Calculated properties

Task: estimate the PBEsol on HSE06 geometries result for C on O's site with added H (charge +7; 4.5 Å into the amorphous InGaZnO4 from the interface; nearest its centre are O at 1.2 Å, C at 1.8 Å and H at 1.8 Å) in a stack of amorphous InGaZnO4 with an amorphous SiO2 overlayer (remark: atoms' shifts narrowly missed their lab check; one small model of the interface; includes a wider rearrangement of the stack; an unsure alignment; atoms move off their sites).
Answer: In 3d ΔBE due to the defect (initial state, single atom, r = 2.9 Å from the defect centre) 1.19 eV, O 1s ΔBE due to the defect (initial state, single atom, r = 3.1 Å from the defect centre) 1.70 eV, Ga 2p ΔBE due to the defect (initial state, single atom, r = 3.8 Å from the defect centre) -0.05 eV, Ga 2p ΔBE due to the defect (initial state, single atom, r = 3.9 Å from the defect centre) 0.63 eV, O 1s ΔBE due to the defect (initial state, single atom, r = 4.0 Å from the defect centre) 0.71 eV and Ga 2p ΔBE due to the defect (initial state, single atom, r = 4.1 Å from the defect centre) 1.15 eV

Q: What does PBEsol on HSE06 geometries give for an O vacancy with 2 N in place of 2 O beside it (charge 0; 0.6 Å into the amorphous InGaZnO4 from the interface; nearest its centre are In at 1.5 Å, N at 1.8 Å and N at 1.8 Å) in a stack of amorphous Al2O3 on amorphous InGaZnO4 (remark: atoms' shifts narrowly missed their lab check; one small model of the interface; includes a wider rearrangement of the stack)?
A: The In 3d ΔBE due to the defect (initial state, single atom, r = 1.5 Å from the defect centre) is 0.11 eV, the Al 2p ΔBE due to the defect (initial state, single atom, r = 2.3 Å from the defect centre) is 0.17 eV, the O 1s ΔBE due to the defect (initial state, single atom, r = 2.5 Å from the defect centre) is 0.30 eV, the In 3d ΔBE due to the defect (initial state, single atom, r = 2.5 Å from the defect centre) is 0.13 eV, the Ga 2p ΔBE due to the defect (initial state, single atom, r = 2.7 Å from the defect centre) is 1.18 eV and the O 1s ΔBE due to the defect (initial state, single atom, r = 2.8 Å from the defect centre) is 0.76 eV.